DFT results

r²SCAN + spin-orbit coupling predicts that AgCuIn2Te4 in No. 82 (remark: The undoped crystal's own electrons and holes change the coefficient by 10 μV/K or more up to 10¹⁸ per cm³ at 600 K and up to 10¹⁹ at 900 K, and the second set's often at heavier doping and lower temperature too. Those values, of which some even have their sign reversed, hang on the gap, and on giving electrons and holes the same relaxation time. r2SCAN usually makes a gap too narrow. HSE06 gives these bands a gap of 0.75 eV) has a Seebeck coefficient α at 300 K without doping of -390 μV/K, a Seebeck coefficient α at 600 K without doping of -189 μV/K and a Seebeck coefficient α at 900 K without doping of -130 μV/K.